With DFT (PBEsol), we obtain for the (110) face of B2 CuZn (8.2 Å film) a mean nearest-neighbour distance of 2.521 Å, a slab thickness between the outermost nuclei of 6.538 Å and a separation of the closest pair of atoms of 2.511 Å.
Calculations on the (100) face of indium gallium nitride (InGa₂N₃) (#36) (14.9 Å film) with DFT (PBEsol) yield a mean nearest-neighbour distance of 1.951 Å, a slab thickness between the outermost nuclei of 13.46 Å and a separation of the closest pair of atoms of 1.836 Å.
Calculations on the (11-20) surface of Sn3C2Ge (P3m1) (5.7 Å film) with DFT (PBE) yield a mean nearest-neighbour distance of 2.107 Å, a slab thickness between the outermost nuclei of 5.100 Å and a separation of the closest pair of atoms of 1.367 Å.
With DFT (PBE), we obtain for the (100) surface of WTiO4 (Cmmm) (10.0 Å film) a mean nearest-neighbour distance of 1.919 Å, a slab thickness between the outermost nuclei of 9.290 Å and a separation of the closest pair of atoms of 1.809 Å.
Calculations on the (112̄0) face of alpha-Zr (#194) (11.1 Å film) with DFT (PBEsol) yield a mean nearest-neighbour distance of 3.033 Å, a slab thickness between the outermost nuclei of 9.257 Å and a separation of the closest pair of atoms of 2.996 Å.
Calculations on the (010) face of ordered Mg₀.₅Zn₀.₅O (#8) (8.2 Å film) with DFT (PBEsol) yield a mean nearest-neighbour distance of 1.921 Å, a slab thickness between the outermost nuclei of 6.554 Å and a separation of the closest pair of atoms of 1.853 Å.
Calculations on the (0001) face of indium gallium oxide (InGaO₃) (#148) (9.4 Å film) with DFT (PBEsol) yield a mean nearest-neighbour distance of 1.986 Å, a slab thickness between the outermost nuclei of 7.184 Å and a separation of the closest pair of atoms of 1.906 Å.
Calculations on the (010) surface of HfZrO4 (P21/m) (3.6 Å film) with DFT (PBEsol) yield a mean nearest-neighbour distance of 1.980 Å, a slab thickness between the outermost nuclei of 1.921 Å and a separation of the closest pair of atoms of 1.978 Å.